DFT results

Ir21Al2Cd [Immm, No. 71]
functional: HSE06
average DOS within approximately ±0.4 eV of the Fermi level: 0.575 states/eV per atom

MgSc2Si2 [P4/mbm]
functional: r²SCAN
average DOS within approximately ±0.4 eV of the Fermi level: 0.353 states/eV per atom

ordered W0.25Mo0.75 [P2/m, No. 10], neutral W vacancy defect (Vac_W), 32-atom simulation cell
functional: r²SCAN+SOC
average DOS within approximately ±0.4 eV of the Fermi level: 0.553 states/eV per atom

Ti2WTa2C5 [R3m, No. 160]
functional: OFR2
average DOS within approximately ±0.4 eV of the Fermi level: 0.312 states/eV per atom

TaGe [P2_13, No. 198]
functional: PBEsol
average DOS within approximately ±0.4 eV of the Fermi level: 0.379 states/eV per atom

Sr2PtPd3 [R-3m, No. 166], Ga at the Pt position (Ga_Pt), 1 out of 4
functional: LDA
average DOS within approximately ±0.4 eV of the Fermi level: 0.474 states/eV per atom

ordered Ba0.75Sr0.25Mg [P4/mmm, No. 123]
functional: TM
average DOS within approximately ±0.4 eV of the Fermi level: 1.020 states/eV per atom

Sn4Si4C5Ge3 [P1, No. 1], neutral Si vacancy defect (Vac_Si) (site 1 of 4), 32-atom simulation cell
functional: HSE12s
average DOS within approximately ±0.4 eV of the Fermi level: 0.114 states/eV per atom

Mg3Y3PdGa2 [P31m, No. 157], Ca at the Y position (Ca_Y), 1 out of 9
functional: OFR2
average DOS within approximately ±0.4 eV of the Fermi level: 0.737 states/eV per atom

Fe6AlGe [P-6m2], Ru substituting for Fe (site 1 of 2), 1 in 18
functional: HISS
average DOS within approximately ±0.4 eV of the Fermi level: 0.285 states/eV per atom
spin polarization P close to the Fermi level: -18.34 %
cell spin magnetic moment: 49.08 μ_B
largest local magnetic moment (spin contribution): 3.079 μ_B

Ti3IrRh2 [P4/mmm, No. 123]
functional: v2-sregTM
average DOS within approximately ±0.4 eV of the Fermi level: 1.023 states/eV per atom

CaPd6Sn6 [C2/m]
functional: HISS
average DOS within approximately ±0.4 eV of the Fermi level: 0.316 states/eV per atom

ScAl2Si [I-4m2, No. 119], Pb at the Si position (Pb_Si), 20% Pb doping
functional: HSE06
average DOS within approximately ±0.4 eV of the Fermi level: 0.308 states/eV per atom

Hf3Ni4As4 [P1, No. 1]
functional: HISS
average DOS within approximately ±0.4 eV of the Fermi level: 0.137 states/eV per atom

Y5InAl2 [Fmmm, No. 69], neutral In-on-Al antisite (In_Al), 32-atom simulation cell
functional: HSE12s
average DOS within approximately ±0.4 eV of the Fermi level: 0.732 states/eV per atom

Y4SbBi3 [P2/c, No. 13], neutral Y vacancy defect (Vac_Y) (next to 4 Bi and 2 Sb), 32-atom simulation cell
functional: HISS
average DOS within approximately ±0.4 eV of the Fermi level: 0.243 states/eV per atom

Ru3PtPd2Si3 [Pm, No. 6]
functional: r²SCAN
average DOS within approximately ±0.4 eV of the Fermi level: 0.639 states/eV per atom

PtAu2Zn [P4mm, No. 99], Cu at the Zn position (Cu_Zn), 1 out of 8
functional: HSE06
average DOS within approximately ±0.4 eV of the Fermi level: 0.233 states/eV per atom

SnSb3 [Pmm2, No. 25], neutral interstitial H atom (H_i), 32-atom simulation cell
functional: SCAN+rVV10
average DOS within approximately ±0.4 eV of the Fermi level: 0.407 states/eV per atom

In3Se4 [R-3m]
functional: BEEF-vdW
average DOS within approximately ±0.4 eV of the Fermi level: 0.206 states/eV per atom

KTlAu2Te2 [P-3m1, No. 164], neutral Au vacancy defect (Vac_Au), 24-atom simulation cell
functional: r²SCAN
average DOS within approximately ±0.4 eV of the Fermi level: 0.168 states/eV per atom

B20 NiSi [P2_13, No. 198], In at the Si position (In_Si), 1 out of 16
functional: r²SCAN
remark: doubtful: the average over energy may be far from the value at the Fermi level itself, and can even change the other way
average DOS within approximately ±0.4 eV of the Fermi level: 0.318 states/eV per atom

MgAu8Ga2 [P-1, No. 2], neutral Ga-on-Au antisite (Ga_Au) (site 4 of 4), 33-atom simulation cell
functional: N12
average DOS within approximately ±0.4 eV of the Fermi level: 0.277 states/eV per atom

TiSi2 [P3_212, No. 153], Cd at the Ti position (Cd_Ti), 1 out of 9
functional: r²SCAN
average DOS within approximately ±0.4 eV of the Fermi level: 0.351 states/eV per atom